DFT results

Within DFT (r2SCAN), Bi2NTi6 (P-3m1) is found to have an atomic volume of 16.7 Å3/atom.